First-principles data

[PBEsol + SOC] Hf3In (#221): median phonon energy weighted by contribution to the resistivity at 77 K = 12 meV
[PBEsol + SOC] TiTe2 (R-3m): median phonon energy weighted by contribution to the resistivity at 77 K = 13 meV
[r2SCAN] HoNiSi2 (#63): median phonon energy weighted by contribution to the resistivity at 77 K = 14 meV
[r2SCAN] CdCuSm (#189): median phonon energy weighted by contribution to the resistivity at 77 K = 9.3 meV
[PBEsol + SOC] TiAl3-type Pd3Ta: median phonon energy weighted by contribution to the resistivity at 77 K = 15 meV
[r2SCAN] SSe2SiY4 (#10): median phonon energy weighted by contribution to the resistivity at 77 K = 15 meV
[r2SCAN] BZr2 (#166): median phonon energy weighted by contribution to the resistivity at 77 K = 12 meV
[PBEsol + SOC] PSbTiZr (#186): median phonon energy weighted by contribution to the resistivity at 77 K = 19 meV
[r2SCAN] AgSr (#62): median phonon energy weighted by contribution to the resistivity at 77 K = 8.8 meV
[PBEsol + SOC] A15 Mo3Pt (Pm-3n): median phonon energy weighted by contribution to the resistivity at 77 K = 9.6 meV
[PBEsol + SOC] BiSbY2 (#166): median phonon energy weighted by contribution to the resistivity at 77 K = 13 meV
[r2SCAN] In2LaPd4 (#139): median phonon energy weighted by contribution to the resistivity at 77 K = 8.9 meV